GGA-PBE gives monoclinic Ta2Nb5C7 (space group C2/m, monoclinic) (C2/m chemical order, 33% hetero-pairs) an average DOS within approximately ±0.4 eV of the Fermi level of 0.353 states/eV per atom.

GGA-PBE gives ThCr2Si2-type BaCo2As2 (space group I4/mmm) (spins alternating (001) planes) an average DOS within approximately ±0.4 eV of the Fermi level of 0.791 states/eV per atom, a largest single-site spin moment (m_max) of 0.443 μB and an energy relative to the ferromagnetically initialized state of 2.45 meV per Co atom.

LDA gives simple cubic elemental tin (initial space group: Pm-3m) (remark: doubtful) an average DOS within approximately ±0.4 eV of the Fermi level of 0.604 states/eV per atom.

GGA-PBE predicts that triclinic WMo3 (space group P-1, triclinic) has an average DOS within approximately ±0.4 eV of the Fermi level of 0.609 states/eV per atom.